{"compound": "SiO2 (amorphous, dried, strained and exposed Si, free OH: 1.4/nm²)", "system": "C atom (bonded to H, O and C) of intact adsorbed butanal, surface coverage 0.69 nm⁻²", "method": "PBEsol ΔSCF on r²SCAN+rVV10 geometries", "remark": "its lab check passed, but had no case like this; one small patch, and a learned potential made the glass; the surface is metastable, as it has a lower form; at best metastable, as a reacted form is lower; less sure, as electrons probably drifted into a level that the hole pulls down", "C 1s binding energy (referenced to the vacuum level of the adsorbate-free surface, calibrated to one measured line) [eV]": 294.18}